Simulation summary

Compound; Space group; Case; Method; Remark; Result
dried amorphous SiO2, with strained, exposed Si and 1.4 free OH per nm²; -; C atom (bonded to 3 H and C) of intact adsorbed acetic acid, coverage 0.69 per nm²; r²SCAN+rVV10; "one small patch, and a learned potential made the glass; the surface is metastable, as it has a lower form; at best metastable, as a reacted form is lower"; "bond length C-H 1.09 Å; bond length C-C 1.48 Å; height above the adsorbate-free surface's top heavy atom 1.9 Å"
CuAu; P4/mmm, tetragonal; 1/2[10-1](111) slip; RPBE on r²SCAN geometries; not checked against measurements; unstable stacking fault energy (also relaxed sideways) 171 mJ/m²
gaseous (tert-butylimido)tris(diethylamido)tantalum (Ta(NtBu)(NEt2)3); -; "N atom (bonded to 2 C and Ta; one of 3 alike), isolated molecule"; r²SCAN ΔSCF on r²SCAN+rVV10 geometries; its lab check passed, but lacked some of these elements; "core-level N 1s binding energy (from the vacuum level, calibrated to one measured line) 402.80 eV; core-level N 1s binding-energy shift (relative to N bonded to 3 H in gaseous NH3) -2.72 eV; initial-state part of the N 1s shift (relative to N bonded to 3 H in gaseous NH3) -0.19 eV; final-state (screening) part of the N 1s shift (relative to N bonded to 3 H in gaseous NH3) -2.53 eV"
the reaction Cu(cod)* + O* → Cu(cyclo[CH2CH2CHCHCH2CHCHCH])* + OH* on Cu(111); -; cod: 1,5-cyclooctadiene; optB88-vdW//rev-vdW-DF2; this method puts whole depositions too far uphill; reaction energy (each species adsorbed separately) 0.33 eV
α-As2Te3; -; O interstitial (O_i); r²SCAN+rVV10; this charge state isn't settled; "distance from the O atom to its nearest neighbour, As (charge 0) 1.75 Å; distance from the O atom to its nearest neighbour, As (charge -1) 1.69 Å"
hydroxylated (-111) surface of monoclinic HfO2 with 2.3 terminal and 2.3 bridging OH groups per nm²; -; "surface O atom (bonded to 3 Hf, and to Hf of the adsorbate; 1.2 Å below the adsorbate-free surface's top heavy atom) beside the adsorbed product of the step O-Hf(NMe2)3* + O3 → O-Hf(NMe2)2(NMeCH2-OOOH)* (earlier: Hf(NMe2)4 binds at O-H and loses NMe2 as HNMe2), adsorbed at an areal density of 0.76/nm²"; r²SCAN+rVV10; the product may have lower forms; "shortest bond length O-Hf 2.19 Å; longest bond length O-Hf 2.30 Å; bond length O-Hf (to the adsorbate) 2.22 Å"
a free-standing (100) film of 6 cation layers cut from polar orthorhombic (Pca21) ZrO2; -; polar axis c, 1×2 cell, bare, doped with 2 N for O and 1 O vacancy per 51 Å² cell, dopants in the outermost cation layer; r²SCAN+rVV10; "not checked against measurements; the doped film is only metastable; the k-mesh can miss a band edge"; "ionisation energy (face near the dopants) 6.67 eV; ionisation energy (far face) 7.25 eV; electron affinity (face near the dopants) 3.32 eV; electron affinity (far face) 3.90 eV; computed band gap (counting any surface states) 3.35 eV"
MgSiO3 with an amorphous structure; -; reaction Mg-O + H2O → Mg-OH + H-O of one molecule with one Mg-O bond, single representative site, r(Mg–O) = 1.99 Å, 5 O on the attacked Mg, 1 Si + 2 Mg on the leaving O, angles to the bond 121°/145°; r²SCAN+rVV10; "barely checked against measurements; a learned potential made the glass; other bonds change too; probably about 0.2 eV too low, to judge by coupled cluster on molecules; the search is unsure in glasses with a metal; the attacked bond doesn't fully break; the product is barely a minimum"; transition-state energy (relative to the free gas and the empty glass) 0.43 eV